Computed values

We ran PBEsol on Co1 Ir3 (I4/mmm) (+2% [001] uniaxial strain) and found that its volume is 13.3 Å³ per atom.

We ran r2SCAN on Br1 I1 K1 (Cm) and found that its calculated bandgap energy is 1.73 eV.

We ran HSE06 on CsNpAgS3 (Cmcm) (+3.6% biaxial strain in the (001) plane, other dimensions held) and found that its highest spin magnetic moment among all atomic sites is 2.948 μ_B.

We ran r2SCAN on Cu2CdSnSeTe3 (Cm) and found that its lattice parameter a is 8.697 angstrom, its b lattice parameter is 8.716 angstrom, its cell parameter along the c axis is 7.447 angstrom, its D_calc is 5.914 g/cm3 and its ⟨d_NN⟩ is 2.546 angstrom.

When LuMn4Cu3O12 (Im-3) (on the lattice of LuV4Cu3O12) is calculated with r2SCAN, the DOS near E_F (about ±0.4 eV) is 0.190 states/eV per atom, the spin polarisation of the electronic states near the Fermi level is 19.40 % and the highest spin magnetic moment among all atomic sites is 2.985 μ_B.

We ran r2SCAN on Ag1 Pd2 Sn1 (P4/mmm) (remark: doubtful: it relaxed to a cell whose proportions differ from the given one's by over 8%) and found that its frequency of the lowest Γ-point optical mode (negative values denote imaginary frequencies) is 65.68 cm-1.

We ran SG4 on In6 Sn1 Te10 (R-3m) (remark: doubtful: it includes the strain energy of another functional's geometry) and found that its enthalpy of formation is -0.22 eV/atom.

When Ba2 Cd1 S3 (Pnma) is calculated with GW (G0W0 from r²SCAN), the calculated bandgap energy is 3.27 eV.

When Cu2 Pt1 Sc2 (I4/mmm) is calculated with r2SCAN, the enthalpy of formation is -0.69 eV/atom.

When Br1 I1 N2 Ti2 (Pmm2) (same cell size and shape as Hf2N2BrI) is calculated with HSE06+D3(BJ), the calculated bandgap energy is 0.80 eV.

When Na1 S4 Sc1 Sn1 (Imma) is calculated with r²SCAN+D3(BJ)-ATM, the volume is 23.1 Å³ per atom.

We ran BLYP on Ag1 Al1 Li1 Sc1 (F-43m) and found that its volume is 17.7 Å³ per atom.